a shorted capacitor of polar (Pca21) Hf0.5Zr0.5O2 (111) between Pt(111) electrodes, 6 cation planes thick, ordered alloy, fcc Pt strained to fit the film, abrupt single-domain model, polarization counted from cubic fluorite, with Si in place of all the outermost cations at its top interface, polarized toward the top interface, at the interface that the polarization points away from by r²SCAN+rVV10 (remark: not checked against measurements; an electrode reconstructed) => interfacial separation (outermost film cations to first electrode plane) 3.00 Å, out-of-plane buckling of the electrode's atomic layer adjacent to the film 0.11 Å, area-normalized Bader charge of the adjacent half-electrode 0.17 e/nm², avg. Bader charge, outermost film O -1.21 e, greatest out-of-plane protrusion of the film's O atoms past its interfacial cation layer 1.05 Å
indium phosphide, Mn_In defect, charge -1, spin 5/2, about Td symmetry, nucleus: P with 1 Mn at 2.48 Å and 3 In at 2.54 Å, 2.48 Å from the atom with the most spin, mean of 4 alike by DD-PBE0 on HSE06 geometries => spin-up minus spin-down electron count in the atom's Voronoi cell 0.030 electrons
β-Ga2O3 [C2/m], Mg on Ga's site next to S on O's site, charge 0, spin 1/2, on the O site with 3 Ga at a mean 1.91 Å and the Ga site with 6 O at a mean 2.00 Å, about C1 symmetry, nucleus: Ga with 5 O at 1.93 to 2.08 Å and 1 S at 2.33 Å, 2.33 Å from the atom with the most spin by HSE06 (remark: this charge is never the stable one; the isotropic part lacks core polarization) => ⁶⁹Ga A-tensor eigenvalue of least magnitude -40.1 MHz, gallium-69 hyperfine parameter along the principal axis of second-strongest coupling -40.9 MHz, largest-magnitude principal value of the ⁶⁹Ga hyperfine tensor -42.8 MHz
m-hafnium oxide, Ba_Hf-Ba_Hf, charge 0, on the O site with 3 Hf at 2.04 to 2.14 Å, atom: O with 1 O at 1.46 Å, 2 Hf at 2.04 to 2.64 Å and 2 Ba at 2.59 to 2.65 Å, part of the defect by HSE06 ΔSCF on r²SCAN geometries (remark: such values missed their lab check) => O 1s core-level shift with respect to the site-averaged pristine bulk value 2.52 eV
a single W adatom on one layer of pseudomorphic Ir on Cu(111) by r²SCAN+rVV10 (remark: not checked against measurements; the search for paths was incomplete; the adatom is metastable, as it's lower once it enters or rearranges the surface; a saddle lies slightly off the traced path; the adatom is partly embedded, or the surface buckles under it; the added element's arrangement is assumed) => surface migration energy by the hopping mechanism, easiest direction 0.469 eV, barrier for replacement of a surface-layer atom by the adatom (exchange process) 0.636 eV
decomposition of surface-bound CH₃OH to surface-bound CH₃O and H on Ru(101̄5) with 8.9 coadsorbed O atoms per nm², periodic surface cell of 1.35 square nanometres by harmonic transition-state theory on r²SCAN+rVV10//rev-vdW-DF2 (remark: the same calculation in rev-vdW-DF2 missed its lab check on clean surfaces' barriers; the layer rearranges into a higher form than its reference, and a lower one may exist; the search may have missed a lower arrangement of the layer; any barrier to entering the layer is left out) => log10 of the reactive sticking coefficient at 300 °C, neglecting site blocking by the layer -5.1
amorphous indium gallium zinc oxide with an atomic ratio of In:Ga:Zn = 2:1:3, O atom (bonded to 1 In, 1 Ga and 1 Zn; 3.03 Å from the defect) at an O vacancy (charge +2; the missing O was bonded to 1 In, 1 Ga and 2 Zn; nearest metals Zn at 2.2 Å, Ga at 2.3 Å, Zn at 2.4 Å, In at 2.6 Å and Zn at 3.4 Å) by LAK on r²SCAN geometries (remark: such values missed their lab check; a learned potential made the glass) => ¹⁷O quadrupolar coupling constant C_Q 4.51 MHz
bare TiSi₂ (001) substrate (C54 phase), surface Ti atom (bonded to 8 Si, and to F of the adsorbate; level with the adsorbate-free surface's top heavy atom) beside intact adsorbed CH3F, at a coverage of 0.64/nm² by PBEsol ΔSCF on r²SCAN+rVV10 geometries (remark: its lab check passed, but had no case like this; the thin slab distorts; the surface is metastable, as it has a lower form; its calibration, in a metal, may not carry over) => BE(Ti 2p3/2) relative to the Fermi edge with single-line experimental calibration 453.95 eV